DFT results

2H-silicon carbide in P63mc (uniaxial ε_[1-100] = +2.4%, ε_⊥ = 0) was studied in SCAN+rVV10, where its energy relative to the unstrained cell equals 9.535 meV/atom and its uniaxial stress, positive in tension equals 12.26 GPa.
Pb4SnS4Se in R-3m (-2% biaxial strain in the (0001) plane) was studied in PBEsol, where its energy relative to the unstrained cell equals 5.324 meV/atom and its mean in-plane stress, positive in tension equals -1.673 GPa.
ZnGa4P4S in R3m (+1.5% biaxial strain in the (11-20) plane) was studied in r2SCAN, where its energy relative to the unstrained cell equals 5.188 meV/atom and its mean in-plane stress, positive in tension equals 2.698 GPa.
rhombohedral silver indium selenide in R-3m (-1.5% axial strain in the [1-100] direction) was studied in PET-OMAD-S (machine-learned potential), where its energy relative to the unstrained cell equals 0.992 meV/atom and its uniaxial stress, positive in tension equals -0.967 GPa.
beta-V2O5 in P21/m (+2.4% biaxial strain in the (001) plane) was studied in SCAN+rVV10, where its energy relative to the unstrained cell equals 10.40 meV/atom and its mean in-plane stress, positive in tension equals 5.934 GPa.
Within MACE-MPA-0 (machine-learned potential), cubic GaY3N in Pm-3m (uniaxial ε_[001] = +1.6%, ε_⊥ = 0) is found to have an energy relative to the unstrained cell of 2.789 meV/atom and a uniaxial stress, positive in tension of 2.544 GPa.
Within WC, Zn6TiO8 in Fm-3m (+1.5% uniaxial strain along [111]) is found to have an energy relative to the unstrained cell of 1.229 meV/atom and a uniaxial stress, positive in tension of 2.732 GPa.
Within WC, cubic aluminum nitride in F-43m (under biaxial strain of -1.5% in the (001) plane) is found to have an energy relative to the unstrained cell of 4.514 meV/atom and a mean in-plane stress, positive in tension of -4.367 GPa.
D022 vanadium trialuminide in I4/mmm (-1.6% axial strain in the [100] direction) was studied in HSE06, where its energy relative to the unstrained cell equals 2.347 meV/atom and its uniaxial stress, positive in tension equals -3.244 GPa.
Within HSEsol, L12 Mn3Ge (+2% (001) biaxial strain, out-of-plane dimension fixed) (remark: doubtful) is found to have an energy relative to the unstrained cell of 6.392 meV/atom and a mean in-plane stress, positive in tension of 3.200 GPa.
Within r²SCAN+rVV10, monoclinic gallium niobate in C2/m (+4.5% (010) biaxial strain, out-of-plane dimension fixed) is found to have an energy relative to the unstrained cell of 57.71 meV/atom and a mean in-plane stress, positive in tension of 14.43 GPa.
Within rMS-RPBEl, tetragonal ordered Ga0.5Al0.5N in P4/mmm (+2% (100) biaxial strain, out-of-plane dimension fixed) is found to have an energy relative to the unstrained cell of 10.90 meV/atom and a mean in-plane stress, positive in tension of 11.62 GPa.
tetragonal Be4HgS5 in I-4m2 (-1% axial strain in the [110] direction) was studied in PET-OMAD-S+D3(BJ) (machine-learned potential), where its energy relative to the unstrained cell equals 0.414 meV/atom and its uniaxial stress, positive in tension equals -0.858 GPa.
rhombohedral aluminum carbide (under biaxial strain of +2% in the (10-10) plane) was studied in PET-OMAD-S (machine-learned potential), where its energy relative to the unstrained cell equals 9.223 meV/atom and its mean in-plane stress, positive in tension equals 6.260 GPa.
trigonal ordered InP0.75As0.25 in P3m1 (+0.8% axial strain in the [0001] direction) was studied in PBEsol+D3, where its energy relative to the unstrained cell equals 0.596 meV/atom and its uniaxial stress, positive in tension equals 0.913 GPa.
Within PET-OMat-S (machine-learned potential), monoclinic ordered Sc0.5Ga0.25Al0.25N in P2/m (+2% axial strain in the [100] direction) is found to have an energy relative to the unstrained cell of 3.430 meV/atom and a uniaxial stress, positive in tension of 5.227 GPa.
Within optPBE-vdW, orthorhombic AlBN2 in Pmc21 (under biaxial strain of -1.2% in the (100) plane) is found to have an energy relative to the unstrained cell of 4.962 meV/atom and a mean in-plane stress, positive in tension of -7.942 GPa.
InAl4P4Sb in R3m (+3% uniaxial strain along [11-20]) was studied in r2SCAN, where its energy relative to the unstrained cell equals 6.955 meV/atom and its uniaxial stress, positive in tension equals 3.164 GPa.
rhombohedral ordered CaS0.5Se0.5 in R-3m (-1.5% axial strain in the [0001] direction) was studied in PBEsol, where its energy relative to the unstrained cell equals 1.301 meV/atom and its uniaxial stress, positive in tension equals -1.141 GPa.
rhombohedral TlRb2NaF6 in R-3 (under biaxial strain of -0.75% in the (0001) plane) was studied in TM, where its energy relative to the unstrained cell equals 0.654 meV/atom and its mean in-plane stress, positive in tension equals -0.509 GPa.
Within r2SCAN, tetragonal aluminum monoxycarbide in P-4m2 (+4.5% (001) biaxial strain, out-of-plane dimension fixed) is found to have an energy relative to the unstrained cell of 53.94 meV/atom and a mean in-plane stress, positive in tension of 16.08 GPa.
Cu3Au-type Pt3Cr (under biaxial strain of +1.5% in the (001) plane) was studied in PET-OMat-S (machine-learned potential), where its energy relative to the unstrained cell equals 5.298 meV/atom and its mean in-plane stress, positive in tension equals 3.672 GPa.
SnGe7Si4 in P1 (-1.6% biaxial strain in the (001) plane) was studied in MACE-MPA-0 (machine-learned potential), where its energy relative to the unstrained cell equals 5.818 meV/atom and its mean in-plane stress, positive in tension equals -2.569 GPa.
Within MACE-MPA-0 (machine-learned potential), trigonal V2SnSrO8 in P-3m1 (under biaxial strain of -4.5% in the (11-20) plane) is found to have an energy relative to the unstrained cell of 23.24 meV/atom and a mean in-plane stress, positive in tension of -4.784 GPa.
trigonal GaBNP in P3m1 (under biaxial strain of -3% in the (10-10) plane) was studied in rev-vdW-DF2, where its energy relative to the unstrained cell equals 29.61 meV/atom and its mean in-plane stress, positive in tension equals -13.75 GPa.
Within PET-OMat-S (machine-learned potential), tetragonal yttrium dicarbide in I4/mmm (under biaxial strain of +1% in the (001) plane) is found to have an energy relative to the unstrained cell of 2.008 meV/atom and a mean in-plane stress, positive in tension of 2.313 GPa.
Ga3AlPN3 in Pm (+1.6% uniaxial strain along [100]) was studied in r2SCAN, where its energy relative to the unstrained cell equals 3.075 meV/atom and its uniaxial stress, positive in tension equals 4.714 GPa.
tetragonal MgRbH2F in P4/mmm (+0.75% axial strain in the [110] direction) was studied in PBEsol+D4, where its energy relative to the unstrained cell equals 0.199 meV/atom and its uniaxial stress, positive in tension equals 0.632 GPa.
tetragonal ordered Si0.1Ge0.9 in I-4m2 (-1.6% axial strain in the [110] direction) was studied in Tersoff (force field), where its energy relative to the unstrained cell equals 2.070 meV/atom and its uniaxial stress, positive in tension equals -1.838 GPa.
Within r2SCAN, hexagonal zinc telluride in P6422 (under biaxial strain of +2.4% in the (11-20) plane) is found to have an energy relative to the unstrained cell of 9.566 meV/atom and a mean in-plane stress, positive in tension of 2.407 GPa.
antiperovskite PbSr3O (under biaxial strain of +2% in the (110) plane) was studied in AM05, where its energy relative to the unstrained cell equals 6.974 meV/atom and its mean in-plane stress, positive in tension equals 2.009 GPa.
Within optB88-vdW, RbKAuAs in P21/m (-2.25% biaxial strain in the (010) plane, other dimensions held) is found to have an energy relative to the unstrained cell of 6.440 meV/atom and a mean in-plane stress, positive in tension of -1.555 GPa.